DFT results

LiCuBr2, sheet, -0.5% uniaxial strain in its plane, at right angles to a shortest lattice vector by DFT-LDA => E_strain -0.002 meV atom⁻¹, 2D uniaxial stress σ (positive in tension) -0.153 N/m
LaTaN2O (space group Fmmm), +2% uniaxial strain along [010] by DFT (r2SCAN) => E_strain 4.857 meV atom⁻¹, stress along the uniaxial loading direction (positive for tension) 6.054 GPa
Al1 Ga1 In2 O6 (space group Cm), uniaxial [010] strain of +1.6% by DFT (PBE) => E_strain 1.551 meV atom⁻¹, stress along the uniaxial loading direction (positive for tension) 2.700 GPa
InGaZnO4 (space group R3m), +2.4% biaxial strain in the (0001) plane by PET-OMat-S (machine-learned potential) => E_strain 9.783 meV atom⁻¹, mean in-plane stress (negative in compression) 5.107 GPa
Ga3 In5 O12 (space group P1), (001) plane strained biaxially by +1% by DFT (PBE) => E_strain 1.455 meV atom⁻¹, mean in-plane stress (negative in compression) 2.219 GPa
HfTe5 (space group Cmcm), +2% biaxial strain in the (010) plane by PBE+D3(BJ) => E_strain 6.979 meV atom⁻¹, mean in-plane stress (negative in compression) 1.826 GPa
Cs2 F12 Zn3 Zr1 (space group R-3m), (0001) biaxial strain, ε∥ = +3.6%, ε⊥ = 0 by DFT (r2SCAN) => E_strain 14.38 meV atom⁻¹
Al10 Ta1 W1 (space group P312), uniaxial [11-20] strain of -1.2% by SevenNet-l3i5 (machine-learned potential) => E_strain 0.671 meV atom⁻¹, stress along the uniaxial loading direction (positive for tension) -1.133 GPa
MgCdZn2S4 (space group P3m1), +3% uniaxial strain along [0001], other dimensions held by DFT (PBEsol) => E_strain 7.023 meV atom⁻¹, stress along the uniaxial loading direction (positive for tension) 3.469 GPa
Ga2 S1 Se1 (space group P-6m2), uniaxial [11-20] strain of -1.6% by PET-MAD-S 1.6+D3(BJ) (machine-learned potential) => E_strain 1.970 meV atom⁻¹, stress along the uniaxial loading direction (positive for tension) -1.725 GPa
CSi3 (space group P-4m2), +6.75% shear strain between [100] and [001] by DFT (r2SCAN) (remark: doubtful: it includes the strain energy of another functional's geometry) => E_strain 26.16 meV atom⁻¹
Hg2 Mg3 S4 Se1 (space group R3m), (0001) plane strained biaxially by +2% by DFT (PBEsol) => E_strain 5.053 meV atom⁻¹, mean in-plane stress (negative in compression) 1.677 GPa
CaMg4Y (space group P-6m2), -1.6% biaxial strain in the (0001) plane by PET-OMat-S (machine-learned potential) => E_strain 3.369 meV atom⁻¹, mean in-plane stress (negative in compression) -1.301 GPa
Ge1 Si1 (space group Pmma), strained +1.8% in shear between [010] and [100] by Tersoff (force field) => E_strain 0.891 meV atom⁻¹, shear stress τ 0.745 GPa
Ir1 Mo1 O5 (space group Amm2), (001) plane strained biaxially by +1.5% by MACE-MPA-0 (machine-learned potential) => E_strain 7.453 meV atom⁻¹, mean in-plane stress (negative in compression) 5.660 GPa
cubic perovskite BaZrO3, +2% uniaxial deformation along [111], cell otherwise fixed by DFT-LDA => E_strain 5.238 meV atom⁻¹, stress along the uniaxial loading direction (positive for tension) 5.696 GPa
Al2 Ga1 N4 Sc1 (space group P3m1), (0001) plane strained biaxially by -0.5% by PET-OMat-S (machine-learned potential) => E_strain 0.636 meV atom⁻¹, mean in-plane stress (negative in compression) -1.722 GPa
Bi1 Li4 O12 Ta1 V2 (space group R3), (0001) plane strained biaxially by +0.8% by DFT (PBEsol) => E_strain 0.815 meV atom⁻¹, mean in-plane stress (negative in compression) 1.650 GPa
Al1 O3 Sc1 (space group R3c), (0001) biaxial strain, ε∥ = +1.6%, ε⊥ = 0 by DFT-LDA => E_strain 8.417 meV atom⁻¹, mean in-plane stress (negative in compression) 8.888 GPa
CuAu-I ordered InGaAs2 (space group P-4m2), (001) plane strained biaxially by +0.8% by DFT-LDA => E_strain 0.933 meV atom⁻¹, mean in-plane stress (negative in compression) 0.743 GPa
Al1 Br1 P1 Rb1 (space group Cc), (100) plane strained biaxially by +0.5% by DFT (PBEsol) => E_strain 0.113 meV atom⁻¹, mean in-plane stress (negative in compression) 0.158 GPa
alabandite (MnS), (001) plane strained biaxially by +2.4% by MACE-MPA-0 (machine-learned potential) (remark: not the ground state) => E_strain 5.948 meV atom⁻¹, mean in-plane stress (negative in compression) 2.144 GPa
wurtzite BAs (space group P63mc), -2.4% biaxial strain in the (0001) plane by MACE-MPA-0 (machine-learned potential) => E_strain 17.57 meV atom⁻¹, mean in-plane stress (negative in compression) -8.696 GPa
Rb2N2O3Se2S (space group Pm), +0.8% biaxial strain in the (001) plane by MACE-MPA-0+D3(BJ) (machine-learned potential) => E_strain 0.242 meV atom⁻¹, mean in-plane stress (negative in compression) 0.197 GPa
ScCu2InO4 (space group C2/m), +0.75% uniaxial strain along [001] by DFT (PBEsol) => E_strain 0.250 meV atom⁻¹, stress along the uniaxial loading direction (positive for tension) 1.003 GPa
As3 Ga5 In1 Sb3 (space group Cm), strained +4.5% in shear between [100] and [010] by DFT (PBEsol) => E_strain 4.581 meV atom⁻¹, shear stress τ 1.230 GPa
Al4 Cu3 Li1 O8 (space group C2), (010) plane strained biaxially by -1.5% by SevenNet-l3i5 (machine-learned potential) => E_strain 3.262 meV atom⁻¹, mean in-plane stress (negative in compression) -2.968 GPa
Ti2IrNiSi2 (space group Pmn21), +1.5% biaxial strain in the (100) plane by CHGNet 0.3.0 (machine-learned potential) => E_strain 2.246 meV atom⁻¹, mean in-plane stress (negative in compression) 1.719 GPa
ScHf3Al12 (space group P4mm), -3% uniaxial strain along [001], other dimensions held by SevenNet-l3i5 (machine-learned potential) => E_strain 7.141 meV atom⁻¹, stress along the uniaxial loading direction (positive for tension) -4.491 GPa
Mg3 O4 Zn1 (space group P4/mmm), -4.5% uniaxial deformation along [001], cell otherwise fixed by DFT (PBEsol) => E_strain 21.25 meV atom⁻¹, stress along the uniaxial loading direction (positive for tension) -17.19 GPa
Nb6CN2 (space group P-3m1), -3% biaxial strain in the (0001) plane, other dimensions held by MACE-MPA-0 (machine-learned potential) => E_strain 48.95 meV atom⁻¹, mean in-plane stress (negative in compression) -20.83 GPa
double perovskite Ba2MgWO6, (001) plane strained biaxially by -1.6% by CHGNet 0.3.0 (machine-learned potential) => E_strain 3.447 meV atom⁻¹, mean in-plane stress (negative in compression) -2.719 GPa